{"compound": "Ca2Ti3O8", "space_group": "C2/m", "method": "r2SCAN (on a learned potential's structures, which DFT didn't relax again where its forces were small, with any size correction from that potential's own relaxations)", "interstitial Cu migration barrier along the lowest-energy path [eV]": 0.562}
{"compound": "LaSnSbO6", "space_group": "P312", "method": "r2SCAN (on a learned potential's structures, which DFT didn't relax again where its forces were small, with any size correction from that potential's own relaxations)", "remark": "here with no correction for the supercell's size", "interstitial Cu migration barrier along the lowest-energy path [eV]": 0.326}
{"compound": "double perovskite La2MgGeO6", "system": "ion: Cu, by: interstitial, directions: 1", "method": "r2SCAN (on a learned potential's structures, which DFT didn't relax again where its forces were small, with any size correction from that potential's own relaxations)", "interstitial Cu migration barrier along the lowest-energy path [eV]": 0.726}
{"compound": "SrPtTeO6", "space_group": "P312", "method": "r2SCAN (on a learned potential's structures, which DFT didn't relax again where its forces were small, with any size correction from that potential's own relaxations)", "remark": "here with no correction for the supercell's size", "interstitial Cu migration barrier along the lowest-energy path [eV]": 0.463}
{"compound": "AlVO4 (aluminium orthovanadate)", "space_group": "No. 2", "system": "ion: Cu, by: interstitial, directions: 1", "method": "r2SCAN+U (on a learned potential's structures, which DFT didn't relax again where its forces were small, with any size correction from that potential's own relaxations)", "interstitial Cu migration barrier along the lowest-energy path [eV]": 1.375}
{"compound": "orthorhombic lanthanum dititanate", "space_group": "No. 36", "system": "ion: Cu, by: interstitial, directions: 1", "method": "r2SCAN (on a learned potential's structures, which DFT didn't relax again where its forces were small, with any size correction from that potential's own relaxations)", "interstitial Cu migration barrier along the lowest-energy path [eV]": 0.462}
{"compound": "alpha-zinc pyrovanadate", "method": "r2SCAN (on a learned potential's structures, which DFT didn't relax again where its forces were small, with any size correction from that potential's own relaxations)", "interstitial Cu migration barrier along the lowest-energy path [eV]": 0.248}
{"compound": "Ba3NiO4", "space_group": "No. 167", "method": "r2SCAN (on a learned potential's structures, which DFT didn't relax again where its forces were small, with any size correction from that potential's own relaxations)", "interstitial Cu migration barrier along the lowest-energy path [eV]": 0.656}
{"compound": "MgVO3", "space_group": "Cmcm", "system": "ion: Cu, by: interstitial, directions: 1", "method": "r2SCAN (on a learned potential's structures, which DFT didn't relax again where its forces were small, with any size correction from that potential's own relaxations)", "interstitial Cu migration barrier along the lowest-energy path [eV]": 0.226}
{"compound": "Ba5Ti2W2O15", "space_group": "No. 164", "method": "r2SCAN (on a learned potential's structures, which DFT didn't relax again where its forces were small, with any size correction from that potential's own relaxations)", "remark": "here with no correction for the supercell's size", "interstitial Cu migration barrier along the lowest-energy path [eV]": 1.516}
{"compound": "ZrMoN2", "space_group": "No. 194", "system": "ion: Cu, by: interstitial, directions: 1", "method": "r2SCAN (on a learned potential's structures, which DFT didn't relax again where its forces were small, with any size correction from that potential's own relaxations)", "interstitial Cu migration barrier along the lowest-energy path [eV]": 1.212}
{"compound": "Ba4SrO5", "space_group": "I4/m", "method": "r2SCAN (on a learned potential's structures, which DFT didn't relax again where its forces were small, with any size correction from that potential's own relaxations)", "interstitial Cu migration barrier along the lowest-energy path [eV]": 0.485}
{"compound": "holmium gallium garnet (HoGG)", "method": "r2SCAN (on a learned potential's structures, which DFT didn't relax again where its forces were small, with any size correction from that potential's own relaxations)", "interstitial Cu migration barrier along the lowest-energy path [eV]": 0.254}
{"compound": "V4O9", "space_group": "No. 62", "method": "r2SCAN+U (on a learned potential's structures, which DFT didn't relax again where its forces were small, with any size correction from that potential's own relaxations)", "interstitial Cu migration barrier along the lowest-energy path [eV]": 0.319}
{"compound": "Bi2Ge3O9", "space_group": "No. 176", "method": "r2SCAN (on a learned potential's structures, which DFT didn't relax again where its forces were small, with any size correction from that potential's own relaxations)", "interstitial Cu migration barrier along the lowest-energy path [eV]": 0.293}
{"compound": "fergusonite LaNbO4", "space_group": "C2/c", "system": "ion: Cu, by: interstitial, directions: 1", "method": "r2SCAN (on a learned potential's structures, which DFT didn't relax again where its forces were small, with any size correction from that potential's own relaxations)", "interstitial Cu migration barrier along the lowest-energy path [eV]": 0.373}
{"compound": "Ca3Ti2O7", "space_group": "No. 36", "method": "r2SCAN (on a learned potential's structures, which DFT didn't relax again where its forces were small, with any size correction from that potential's own relaxations)", "interstitial Cu migration barrier along the lowest-energy path [eV]": 0.286}
{"compound": "Ba3Ta2O7", "space_group": "I4/mmm", "system": "ion: Cu, by: interstitial, directions: 1", "method": "r2SCAN (on a learned potential's structures, which DFT didn't relax again where its forces were small, with any size correction from that potential's own relaxations)", "interstitial Cu migration barrier along the lowest-energy path [eV]": 0.54}
{"compound": "Lu2Sn2O7 (lutetium stannate)", "space_group": "No. 227", "system": "ion: Cu, by: interstitial, directions: 1", "method": "r2SCAN (on a learned potential's structures, which DFT didn't relax again where its forces were small, with any size correction from that potential's own relaxations)", "remark": "here with no correction for the supercell's size", "interstitial Cu migration barrier along the lowest-energy path [eV]": 1.636}
{"compound": "Al2SnO5", "space_group": "No. 63", "method": "r2SCAN (on a learned potential's structures, which DFT didn't relax again where its forces were small, with any size correction from that potential's own relaxations)", "remark": "here with no correction for the supercell's size", "interstitial Cu migration barrier along the lowest-energy path [eV]": 0.833}
{"compound": "wurtzite-derived cadmium germanium nitride", "method": "r2SCAN (on a learned potential's structures, which DFT didn't relax again where its forces were small, with any size correction from that potential's own relaxations)", "interstitial Cu migration barrier along the lowest-energy path [eV]": 0.76}
{"compound": "Ruddlesden–Popper Ba3Zr2O7", "method": "r2SCAN (on a learned potential's structures, which DFT didn't relax again where its forces were small, with any size correction from that potential's own relaxations)", "remark": "here with no correction for the supercell's size", "interstitial Cu migration barrier along the lowest-energy path [eV]": 0.483}
{"compound": "BaSiO3 (barium metasilicate)", "space_group": "No. 15", "method": "r2SCAN (on a learned potential's structures, which DFT didn't relax again where its forces were small, with any size correction from that potential's own relaxations)", "interstitial Cu migration barrier along the lowest-energy path [eV]": 0.604}
{"compound": "SrCoRuO5", "space_group": "No. 14", "system": "ion: Cu, by: interstitial, directions: 1", "method": "r2SCAN+U (on a learned potential's structures, which DFT didn't relax again where its forces were small, with any size correction from that potential's own relaxations)", "remark": "here with no correction for the supercell's size", "interstitial Cu migration barrier along the lowest-energy path [eV]": 1.359}